Computed values

triclinic C18H14O2S2 (P-1) (at 1 GPa) was studied in HSE06+D3(BJ), where its computed electronic band gap equals 1.4 eV.
monoclinic C7H4I2Se (P21/m) was studied in MS-PBEl (remark: doubtful), where its directional harmonic mean hole mass ⟨1/m_h*⟩⁻¹ equals 1.562 m0.
Within HSE06+BSE, PbMgYTaO6 (F-43m) is found to have a n_BSE(589 nm) of 2.538.
Within r²SCAN, tetragonal Co3Al4 (I4/mmm) is found to have a mean density of states in a window of roughly ±0.2 eV centred on E_F of 0.269 states/eV per atom, a spin polarization near the Fermi level of -5.77 % and a maximum site-projected spin moment of 1.546 μB.
tetragonal TaNiGe (P4/nmm) was studied in LDA, where its mean density of states in a window of roughly ±0.2 eV centred on E_F equals 0.761 states/eV per atom and its energy per atom referenced to the Pnma structure equals 62.90 meV atom⁻¹.
AlBiS (Cmc21) (-3% biaxial strain in the (001) plane) was studied in r²SCAN, where its distance from aluminum to the furthest atom in its first coordination sphere equals 2.352 angstrom and its out-of-plane strain normal to (001) equals 1.258 %.
tetragonal ordered Cd0.4Zn0.6Se (I-4m2) was studied in HSE, where its computed electronic band gap equals 1.8 eV.
tetragonal ZnTaNi2 (P4/mmm) was studied in HSE, where its mean density of states in a window of roughly ±0.2 eV centred on E_F equals 0.405 states/eV per atom, its average band velocity magnitude at E_F equals 5.609 10⁵ m/s, its G_H equals 71.53 GPa, its VRH Young's modulus equals 189.5 GPa, its elastic stiffness constant C11 equals 251.8 GPa and its elastic stiffness constant C12 equals 146.7 GPa.
rhombohedral Hf5ZrS3 (R3) was studied in HSE, where its mean atomic volume equals 19 Å^3/atom.
rhombohedral HgAlSbS (R3m) was studied in PET-OMat-S (machine-learned potential), where its mean atomic volume equals 29 Å^3/atom.
Within LDA, monoclinic C4Cl6 (C2/m) (remark: doubtful: it includes the strain energy of another functional's geometry) is found to have a formation energy of 0.1 eV per atom.
tetragonal ZrHfCu (P4/nmm) was studied in SevenNet-l3i5 (machine-learned potential), where its minimum optical phonon frequency ω_min at the Γ point (imaginary modes negative) equals 57.69 cm-1.